## a regular Si-Si bond with added F near the interface of SiO2 on Si(001) (model 3), 1.6 Å into the Si from interface 1
TASK results
remark: one site in one model; shallow levels aren't counted; the passivant doesn't stay bonded at the defect; the defect moves or rebonds away from this site
stable charge with the Fermi level at the VBM of Si: 0.00 e
stable charge with the Fermi level at the CBM of Si: -1 e